DFT results

silicon dimer terminated by H2N– (left) and –H (right) at a strain of −0.5% by PBE => strain and crowding energy 0.06 eV per dimer, ionisation energy 4.05 eV
CH2-bridged Si dimer with H on the left atom and CH3 on the right at +1% applied strain by PBE => strain and crowding energy 0.44 eV per dimer, ionisation energy 3.85 eV
HO–Si–Si(O)–OH dimers at +0.5% strain by PBE => strain and crowding energy 0.74 eV per dimer, ionisation energy 4.68 eV
−0.5%-strained surface terminated by HS–Si–Si(O)–CH3 dimers by PBE => strain and crowding energy 1.02 eV per dimer, ionisation energy 4.50 eV
H–Si–CH2–Si–Br surface dimer (ε = +1%) by PBE => strain and crowding energy 0.29 eV per dimer, ionisation energy 4.90 eV
Cl–Si(O)(O)–O–Si–NH2 surface dimer (ε = +0.5%) by PBE => strain and crowding energy 0.51 eV per dimer
silicon dimer terminated by H3C– (left) and –H (right) at a strain of +2% by PBE => strain and crowding energy 0.09 eV per dimer, ionisation energy 4.03 eV
Cl–Si–(μ-O)–Si(O)–H dimer configuration with +1.2% applied strain by PBE => strain and crowding energy 0.71 eV per dimer